DFT results

| Compound | Case | Method | Remark | Change in ionization potential relative to the bare film (from the bulk VBM, averaged over both surfaces) [eV] |
|---|---|---|---|---|
| unsupported 6-cation-layer Hf₀.₅Zr₀.₅O₂ (100) slab cleaved from the antipolar Pbca phase | orientation given in the axes of a 10.0 × 5.2 × 5.1 Å cell, Hf planes alternating with Zr planes, 1 HCl per surface, in-plane cell area 27 Å² | HSE06 on r2SCAN+rVV10 geometries | not checked against measurements; the bare film is only metastable; sensitive to the arrangement of H | 0.55 |